r2SCAN+D3(BJ) predicts that a sheet of InGa5Se2S4 (Cm, no. 8) (2 layers) has a theoretical band gap of 2.04 eV. HSE06 gives Y3GaSi3 (Imm2, no. 44) a theoretical band gap of 0.00 eV. r²SCAN predicts that the (001) surface of MgB4 (Pnma) (7.4 Å film) (remark: doubtful: the gap is so narrow that the bands may be crossed or inverted) has a theoretical band gap of 0.04 eV. HISS gives the (11-20) surface of Ba2AuN (R3m) (6.0 Å film) a theoretical band gap of 1.23 eV. HSE12s gives the (010) surface plane of SrPdNiGa5 (Imm2, no. 44) (14.2 Å film) a theoretical band gap of 0.00 eV. HSE06 predicts that Sc6RuSe2 (P-62m, no. 189) has a theoretical band gap of 0.00 eV. HSE06 predicts that the (010) surface plane of ZrMoN2 (Pnma, no. 62) (6.1 Å film) has a theoretical band gap of 0.00 eV. HSE06 gives the (100) surface plane of Na3CrO4 (I-42m, no. 121) (7.5 Å film) a theoretical band gap of 0.16 eV. HSE03 gives a (010) film of SrAg2In5 (about 12 Å thick (on the ordered crystal's own axes)) a theoretical band gap of 0.00 eV. TM gives the (001) surface of BaPdIn (P213) (10.7 Å film) a theoretical band gap of 0.00 eV. HSE06 gives the (100) surface plane of TiRuSi (Pnma, no. 62) (12.1 Å film) a theoretical band gap of 0.00 eV. HSE06 predicts that the (11-20) surface plane of TiTaW (P3m1, no. 156) (6.8 Å film) has a theoretical band gap of 0.00 eV.